DFT results

According to LDA, ZnHg2Cd3S6 (space group P3m1) has an energy of formation of -0.5 eV/atom.

At the RPA@PBEsol level, GaZnMn2 (space group P4/mmm) (remark: doubtful: it includes the strain energy of another functional's geometry) shows an energy of formation of -0.1 eV/atom.

According to r²SCAN, PbSrTe2 (space group P4/mmm) has an energy of formation of -1.3 eV/atom.

At the PET-OMAD-S (machine-learned potential) level, PbSnZn2As2Sb2 (space group P1) shows an energy of formation of 0.0 eV/atom.

According to PBEsol+D3(BJ), Al2SrP2 (space group P6_3/mmc) has an energy of formation of -0.7 eV/atom.

At the PET-MAD-S 1.6 (machine-learned potential) level, Cs2HfClBr5 (space group I4mm) shows an energy of formation of -2.1 eV/atom.

At the BEEF-vdW level, AlNi7Ge2 (space group I4/mmm) shows an energy of formation of -0.3 eV/atom.

According to LDA, PbSnHgSe3 (space group Imm2) (remark: doubtful: it includes the strain energy of another functional's geometry) has an energy of formation of -0.3 eV/atom.

At the r²SCAN level, Ni2Pd5Sb (space group I4/mmm) (remark: doubtful) shows an energy of formation of -0.2 eV/atom.

At the r²SCAN-L level, Ge4SeS3 (space group P1) (remark: doubtful: it includes the strain energy of another functional's geometry) shows an energy of formation of -0.2 eV/atom.

At the r²SCAN level, SnV2O6 (space group P-31m) (spins ferromagnetic) shows an energy of formation of -2.3 eV/atom.

At the PET-OMat-S (machine-learned potential) level, SnW3Nb2 (space group Cmmm) shows an energy of formation of 0.2 eV/atom.